Simulation summary

[DFT (PBEsol)] rhombohedral Pd4Pt [R-3m]: unit-cell parameter a = 2.743 Å, unit cell dimension c = 33.68 Å
[DFT (PBEsol)] Th2CoAu3 [P-6m2]: net spin moment = 0.2 μB/atom
[r2SCAN meta-GGA] hexagonal Y2MgC2 [P-6m2], Ag-on-Mg substitution (Ag_{Mg}), 1 in 7 (remark: doubtful: it includes the strain energy of another functional's geometry): substitutional energy = 1.5 eV
[GFN1-xTB (tight binding)] monoclinic ZrGeSi4N8 [Pm] (remark: doubtful): average electron effective mass = 3.62 m0
[DFT (PBE)] monoclinic Cd4P6ICl [C2]: average distance from Cl to its 2 nearest neighbors = 2.721 Å, average distance from I to its 2 nearest neighbors = 3.023 Å
[DFT (PBE)] (100) monoclinic TaTiGe2Si2 surface [C2], 10.6 Å film: work function φ = 4.4 eV
[PBE0@PBE] (11-20) wurtzite cadmium telluride surface, 11.7 Å film: ionization potential (IP) = 6.2 eV [measured: CdTe (phase not stated): ionisation energy = 5.78 eV (p-type, quoted as hole affinity)]
[r2SCAN meta-GGA] (10-11) hexagonal In2Na surface [P6/mmm], 5.5 Å film: density of states within about 0.2 eV of the Fermi energy = 0.723 states/eV per atom